Computed values

- NbRh2Pd (P4/mmm): r²SCAN permittivity at 633 nm (ε1) 7.6, permittivity at 633 nm (ε2) 43
- Cs2TlCu2Cl6 (C2/m): r²SCAN+U+rVV10 permittivity at 633 nm (ε1) 2.3, permittivity at 633 nm (ε2) 1.2